DFT results

rev-vdW-DF2 gives the reaction Ru(C6H6)(chd)* + O* → Ru(cyclo[CH2CHCHCHCHCH])(C6H6)* + OH* on Ru(0001) (chd: 1,3-cyclohexadiene) (remark: this method puts whole depositions too far uphill) a reaction energy (each species adsorbed separately) of -1.81 eV.
r²SCAN+rVV10 gives Sn adatom on free-standing graphene with a divacancy (remark: this method missed its lab check) a binding energy (at its deepest site, against the free atom, positive if bound) of 3.98 eV, an energy relative to bulk Sn (at its deepest site) of -0.59 eV and an energy relative to an adatom on the pristine sheet (at its deepest site) of -3.52 eV.
r²SCAN gives Ga/Ta co-substituted ZrO2 (monoclinic, P21/c) with cation fractions of 12.5% and 12.5%, respectively (fully relaxed Zr24Ga4Ta4O64 supercell, one special quasi-random structure) (remark: not checked against measurements) a computed band gap (counting any defect levels) of 3.85 eV.
r²SCAN gives the hydrogen–vacancy complex (H(i)–v(Hf)) in hafnon (HfSiO4) (charge -1, C1 symmetry, local vibrational mode: the 2nd highest of 3 found about its light atoms, mainly a stretch of Si-O, in a phonon gap) (remark: further local modes may be missing) a share of the mode's kinetic energy (on the defect's O) of 0.60, a share of the mode's kinetic energy (on a Si 1.71 Å from the defect's O) of 0.26, a share of the mode's kinetic energy (on an O 1.49 Å from the defect's O) of 0.06 and an angle of the motion from the c axis (for the defect's O) of 56 degrees.
GGA-PBEsol predicts that Sb on Al's site in zinc-blende AlP in F-43m (charge +2) has a distance from Sb to P (the 4 nearest P) of 2.51 Å and a stretching force constant between Sb and P (the 4 nearest P) of 7.0 eV/Å².
LAK + defect scattering theory gives an interstitial nitrogen atom (N(i)) in Nb3Al in Pm-3n (remark: not checked against measurements; the lattice has imaginary phonons in one or more functionals; may not be converged with the cell's size; may depend on the cell's size) a residual resistivity in the dilute limit of 59.5 μΩ cm per at.%.
r²SCAN gives an O atom (bonded to 2 In and 1 Zn; 3.14 Å from the defect) at an O vacancy holding one H (charge +1; as H on metal; the missing O was bonded to 2 Ga and 2 Zn; nearest metals Zn at 1.6 Å, Zn at 2.2 Å, Ga at 2.3 Å, Ga at 2.6 Å and Ga at 3.5 Å) in amorphous InGaZnO4 (cooled at 3 K/ps) (remark: not checked against measurements; a learned potential made the glass; without the cell's charged background, about 0.2 eV higher per unit of positive charge; with the core hole its sign may differ) an initial-state O 1s binding-energy shift (relative to its element's mean in the defect-free film) of -0.59 eV and an initial-state O 1s binding-energy shift (relative to the same atom without the defect) of -0.16 eV.
B3LYP-D4/C-PCM gives intermediate INT1 of aqueous-phase Si–N bond scission by H2PO4⁻ in the Si3N4 model cluster Si(NHSiH3)2(OH)-NHSiH3 (3 further explicit waters, etchant at 1 mol/L, associative path; at this point: adduct) a Si-N distance (bond to the leaving group) of 1.758 Å.
ωB97M(2)//PBE0-D3(BJ) predicts that the gas-phase reaction Zr(NMe2)3(dmae) → Zr(NMe2)3 + dmae (dmae: 2-dimethylaminoethoxo) (remark: not checked against measurements) has a bond dissociation enthalpy at 298 K of 522.3 kJ/mol.
CCSD(T)//ωB97X-D3(BJ) predicts that I⁻ formation from gaseous MoI5 by electron-induced ion-pair dissociation, leaving MoI4⁺ (remark: not checked against measurements; some of this molecule's thresholds have a large triples correction) has a thermochemical threshold energy at 0 K of 5.54 eV.
r²SCAN+rVV10 predicts that the reaction O-[C3H9Si]* + GaCl3 → O-GaCl2* + [C3H9Si]Cl at a full inhibitor layer of (dimethylamino)trimethylsilane (bound by SiMe3(NMe2) + H* → SiC3H9* + C2H7N; 2.7 per nm²) on amorphous Al2O3 with 7.2 OH per nm² (1.11 nm² cell) (remark: one patch of a glass that a learned potential made; the slab has a lower form) has a Bader charge of the reacting O atom at the transition state of -1.47 e, a Bader charge of the reacting Si atom at the transition state of 2.89 e, a Bader charge of the reacting Ga atom at the transition state of 1.73 e and a Bader charge of the reacting Cl atom at the transition state of -0.67 e.
GGA-PBEsol predicts that h-BN-like AlN with 6.25% B substitution on the cation sublattice, layers constrained to be planar (fully relaxed Al45B3N48 supercell, one special quasi-random structure) (remark: not checked against measurements) has a lattice constant a of 3.237 Å and a lattice constant c of 4.243 Å.
RPBE-D3//r²SCAN+rVV10 predicts that ZrCl4 on the siloxane-terminated α-quartz SiO2(0001) surface (adsorbed as the whole molecule, 0.70 per square nanometre) (remark: not checked against measurements) has an adsorption energy (negative if bound) of -0.43 eV.
a collision-limit estimate on PBE0-D3(BJ) gives the gas-phase reaction Zr(SiH3)(OMe)3 → Zr(SiH3)(OMe)2 + OMe (remark: not checked against measurements) a log10 of an upper bound on the high-pressure rate constant in s⁻¹ (200 °C) of -33.8, a log10 of an upper bound on the high-pressure rate constant in s⁻¹ (300 °C) of -24.5 and a log10 of an upper bound on the high-pressure rate constant in s⁻¹ (400 °C) of -18.0.
LAK on r²SCAN geometries gives a Ga atom (bonded to 4 O; 3.34 Å from the defect) at an O vacancy (charge +2; the missing O was bonded to 1 In and 2 Ga; nearest metals Ga at 2.4 Å, In at 2.5 Å, Ga at 2.9 Å, Ga at 2.9 Å and Ga at 3.3 Å) in In-Ga-Zn oxide (amorphous, 1:4:1 metal atomic ratio) (remark: such values missed their lab check; a learned potential made the glass; the sign means little, as η is near 1) a quadrupole coupling C_Q of ⁷¹Ga of -18.1 MHz.
HSE06 (relaxed in HSE06) gives O2 as a molecular interstitial in an amorphous oxide with cation composition In:Zn = 2:1 (remark: a learned potential made the glass; not checked against measurements, and a related check on crystals missed) a standard deviation over sites beside voids of the transition level (0/-2) of 0.22 eV, a standard deviation over sites beside voids of the transition level (0/-1) of 0.29 eV and a standard deviation over sites beside voids of the transition level (-1/-2) of 0.35 eV.
r²SCAN-D4/SMD//B3LYP-D4 with 12 explicit outer waters predicts that the aqueous equilibrium [HfCl(OH)3(H2O)2] ⇌ [HfCl(OH)4(H2O)]⁻ + H⁺ (remark: the same calculation in ωB97M-V/SMD missed its lab check; the method's mean absolute error on like measurements is 2.6 log units) has a pKa at 25 °C of 3.7.
r²SCAN+rVV10 predicts that an antipolar Pbca ZrO2 (001) slab in vacuum (6 cation layers) (indexed with a = 10.1 Å, b = 5.3 Å, c = 5.1 Å, clean slab biaxially strained by -3%) (remark: the same calculation in HSE06 missed its lab check; the k-mesh can miss a band edge) has an ionisation energy (from the bulk band edge, mean of both faces) of 7.08 eV.
HSE06 gives Au on Si's site next to N on Si's site in diamond cubic Si in Fd-3m (charge +1, spin 1/2, about C1 symmetry, nucleus: N with 3 Si at 1.85 to 1.86 Å, part of the defect, 4.39 Å from the atom with the most spin) an isotropic ¹⁴N hyperfine coupling a of 0.00 MHz, an axial ¹⁴N hyperfine coupling b (A∥ = a + 2b) of 0.34 MHz, a quadrupole coupling eQVzz/h of ¹⁴N of -2.99 MHz, a field-gradient asymmetry η of 0.02, a net spin on the atom (in its Voronoi cell) of 0.007 electrons and a net p spin on the atom (in its PAW sphere) of 0.002 electrons.
HSE06 predicts that an interstitial carbon atom (C(i)) in β-Ga2O3 in C2/m (lowest-energy structure taken separately for each charge) (remark: not checked against measurements) has a lowest principal value of the elastic dipole (positive if it expands the crystal) (charge +2, Fermi level at the valence band top) of 3.7 eV, a middle principal value of the elastic dipole (positive if it expands the crystal) (charge +2, Fermi level at the valence band top) of 12.8 eV and a highest principal value of the elastic dipole (positive if it expands the crystal) (charge +2, Fermi level at the valence band top) of 28.5 eV.
r²SCAN+rVV10 predicts that one Ru atom on free-standing pristine monolayer 1H-WSe2, at 6% biaxial tension (remark: this method missed its lab check) has a binding energy (at its deepest site, against the free atom, positive if bound) of 3.79 eV, an energy relative to the free atom (at the transition state for passing through) of -2.55 eV, an energy relative to bulk Ru (at its deepest site) of 2.88 eV and an energy relative to bulk Ru (at the transition state for passing through) of 4.13 eV.
ωB97M-V/SMD//B3LYP-D4 predicts that the second transition state in the aqueous cleavage of the Si-Si bond of Si(SiH3)2(OH)-SiH3 (a cluster model of silicon) by OH⁻ (1 further explicit water, etchant at 1 mol/L, associative path; at this point: Si-Si breaks) has a Si-Si Wiberg bond order (bond to the leaving group) of 0.50, an intrinsic atomic orbital charge on the central Si of 0.95 e and an intrinsic atomic orbital charge on the leaving Si of -0.03 e.
optB88-vdW//rev-vdW-DF2 gives the reaction MoCl5* + Al* → MoCl4* + AlCl* on Mo(321) (remark: the same calculation in rev-vdW-DF2 missed its lab check; the barrier may be far too high, as the path may not begin at the reactant's lowest pose) an activation barrier from the separately adsorbed reactants of 0.77 eV.
r²SCAN gives a Zn atom (bonded to 5 O; 3.73 Å from the defect) at interstitial H (charge -1; as a hydroxyl; nearest metals Ga at 2.4 Å, Zn at 2.6 Å, In at 2.9 Å, Zn at 3.0 Å and Zn at 3.0 Å) in amorphous In-Ga-Zn oxide (In:Ga:Zn = 1:3:2) (remark: not checked against measurements; a learned potential made the glass; metals trap two of the electrons, and in HSE06 such forms are almost never as stable as charge +1; includes a lasting rearrangement of the glass; without the cell's charged background, about 0.2 eV higher per unit of positive charge; with the core hole its sign may differ) an initial-state Zn 1s binding-energy shift (relative to its element's mean in the defect-free film) of -0.38 eV and an initial-state Zn 1s binding-energy shift (relative to the same atom without the defect) of -0.21 eV.
r²SCAN+rVV10 gives an NbOI2-type monolayer of NbOCl2 (relaxed from a polar start) (remark: not checked against measurements) a shortest Nb-O distance (Nb with 6 neighbors) of 1.82 Å, a longest Nb-O distance (Nb with 6 neighbors) of 2.05 Å, a shortest Nb-Cl distance (Nb with 6 neighbors) of 2.44 Å and a longest Nb-Cl distance (Nb with 6 neighbors) of 2.53 Å.
ωB97X-D3(BJ) predicts that the transition state of the gas-phase abstraction reaction between CoCl2 and SiH3 to give CoCl and SiH3Cl (triplet pathway) has a magnitude of the imaginary frequency of 126 cm-1, a Co-Si distance (additional bond between the two reactants) of 2.40 Å, a Co-Si Mayer bond order (additional bond between the two reactants) of 0.59, a total Hirshfeld charge on the first reactant's atoms of -0.15 e and a net spin population on the first reactant's atoms of 2.12.
optB88-vdW//rev-vdW-DF2 gives the reaction TiI4(g) + 4 SiHCl3(g) + 2 H2(g) → TiSi2(s) + 2 SiCl4(g) + 4 HCl(g) + 4 HI(g) (remark: this method missed its lab check, putting depositions too far uphill) an electronic reaction energy of 6.52 eV, a reaction free energy with each gas at 1 bar (200 °C) of 4.63 eV, a reaction free energy with each gas at 1 bar (300 °C) of 4.28 eV and a reaction free energy with each gas at 1 bar (400 °C) of 3.93 eV.
optB88-vdW//r²SCAN+rVV10 gives the reaction MoO2Br2 → MoO2Br* + Br* (with one of the surface's OH pulled off it and onto the Mo) on Cu2O(100) with 5.6 bridging OH/nm² (model of native copper oxide) (supercell area of 1.43 nm²) (remark: r2SCAN+rVV10 missed its lab check on barriers; an electron probably moves on adsorption; its electronic state is in doubt) an activation barrier (from the adsorbed state) of 0.34 eV.
HSE06 on r²SCAN geometries gives an O atom (bonded to 2 In and 1 Ga; 3.19 Å from the defect) at interstitial H (charge -1; as H on metal; nearest metals Ga at 1.7 Å, In at 2.0 Å, Ga at 3.3 Å, In at 3.3 Å and In at 3.4 Å) in amorphous InGaO_x (In/Ga = 1/1) (remark: such values missed their lab check; a learned potential made the glass; usually not the lowest form at this charge) a quadrupole coupling C_Q of ¹⁷O of 4.77 MHz.
rev-vdW-DF2 predicts that CH3CH2CH3* → CH3CH2CH2* + H* on the Si-terminated CoSi2(111) surface has a C-H distance in the transition state (breaking bond) of 1.45 Å, a magnitude of the transition state's imaginary frequency (rigid slab) of 1210 cm-1, a net Bader charge on the adsorbate in the transition state of -0.27 e and a zero-point correction to the forward barrier of -0.15 eV.
TASK on r²SCAN+rVV10 geometries gives 2H-stacked MoTe2 (P63/mmc) in which arsenic substitutes for 2.08% of the tellurium atoms (impurity density 5.4×10²⁰ cm⁻³) (ordered uncharged dopants in a bulk layered crystal, r2SCAN+rVV10-optimized lattice of the undoped material, spin-orbit effects ignored) (remark: not checked against measurements; the mass is rough, as the band is strongly mixed) a band velocity relative to the undoped band's (corrected for the array's band folding, at the Fermi surface) of 1.15.
LAK with a full core hole on r²SCAN geometries gives an O atom (neighbours In at 2.17 Å (which has 5 O), In at 2.22 Å (5 O), In at 2.28 Å (4 O), In at 2.32 Å (6 O); 3.64 Å from the defect) at an O vacancy (charge 0; the missing O was bonded to 3 In; nearest metals In at 1.5 Å, In at 1.8 Å, In at 3.0 Å, In at 3.6 Å and In at 3.7 Å) in am-In2O3 (remark: such values missed their lab check; a learned potential made the glass) a shift of the onset of the O K-edge absorption (relative to the same atom without the defect) of -0.30 eV and a shift of the centroid of the O K-edge absorption (relative to the same atom without the defect) of -0.15 eV.